Simulation summary

According to PBEsol ΔSCF on r2SCAN+rVV10 geometries, a surface Al atom (bonded to 5 O; 1.4 Å below the adsorbate-free surface's top heavy atom) beside the adsorbed product of the step O-H* + WF6 → O-WF5* + HF on hydroxyl-covered (0001) face of alpha-Al₂O₃ bearing 15.3 bridged OH groups per square nanometre (0.73 nm⁻² coverage) (remark: its lab check passed, but had no case like this; its calibration, in a metal, may not carry over; the product may have lower forms) has an EB(Al 2p3/2) (adsorbate-free surface E_vac = 0, calibrated to one experimental line) of 77.67 eV.